Calculated properties

Q: What does DFT (PBEsol) give for Mo₈CuAg (P1̄)?
A: The calculated band gap is 0.00 eV.

Q: What does HISS give for Cd3GeI8 (R-3m) (+0.5% biaxial strain in the (0001) plane)?
A: The calculated band gap is 2.78 eV.

Q: What does hybrid DFT (HSE06) give for CsScS₂ (R3m)?
A: The calculated band gap is 2.76 eV.

Q: What does LAK give for NbW (Cmme)?
A: The calculated band gap is 0.00 eV.

Q: What does PBEsol+D3(BJ) give for PbZnSeTe (R3m)?
A: The calculated band gap is 0.69 eV.

Task: estimate the hybrid DFT (HSE06) result for ScHfIrPd (F-43m).
Answer: calculated band gap 0.00 eV

Task: estimate the DFT (PBEsol) result for MgCd₂ZnS₄ (P4̄2m).
Answer: calculated band gap 1.70 eV

Q: What does GW (G0W0 from r2SCAN) give for Ga₄Al₃PAs₆ (R3m)?
A: The calculated band gap is 2.05 eV.

Q: What does LDA (VWN) give for Ti6Ga2C (P4/mmm)?
A: The calculated band gap is 0.00 eV.

Task: estimate the GW (G0W0 from r2SCAN) result for ZnSiO₃ (Amm2) (constrained to the ZnGeO₃ lattice).
Answer: calculated band gap 5.49 eV

Q: What does DFT (r2SCAN) give for Nb₈MoW (P1̄)?
A: The calculated band gap is 0.00 eV.

Task: estimate the HISS+SOC result for KCdSbCl6 (P312) (-1% biaxial strain in the (0001) plane).
Answer: calculated band gap 4.39 eV

Task: estimate the HSEsol result for MgYPt₄ (F4̄3m) (constrained to the MgYNi₄ lattice).
Answer: calculated band gap 0.00 eV

Task: estimate the Hartree-Fock result for cubic SrF₂.
Answer: calculated band gap 18.29 eV

Task: estimate the hybrid DFT (HSE06) result for TiSi3C4 (Pmm2) (+0.5% biaxial strain in the (001) plane).
Answer: calculated band gap 2.20 eV

Q: What does PBEsol+DMFT give for Pd4SiGe (Imma)?
A: The calculated band gap is 0.00 eV.

Q: What does hybrid DFT (HSE06) give for Pb₇S₂Se₂Te₃ (R3̄m)?
A: The calculated band gap is 0.92 eV.

Q: What does SCAN give for ZnHg₄SSe₄ (Imm2)?
A: The calculated band gap is 0.00 eV.

Q: What does hybrid DFT (HSE06) give for Al₄SbN₃ (P2₁)?
A: The calculated band gap is 2.35 eV.

Task: estimate the DD-RSH-CAM result for BeCu₂SnS₄ (I4̄).
Answer: calculated band gap 2.34 eV

Task: estimate the HISS result for Ru₃Rh (Pmm2).
Answer: calculated band gap 0.00 eV

Q: What does hybrid DFT (HSE06) give for YNi₂GeP (I4mm)?
A: The calculated band gap is 0.00 eV.

Q: What does hybrid DFT (HSE06) give for La₂Ge₂Se (R3̄m)?
A: The calculated band gap is 0.00 eV.

Q: What does DFT-LDA give for MgZr3N (Pmmm) (at 8 GPa)?
A: The calculated band gap is 0.00 eV.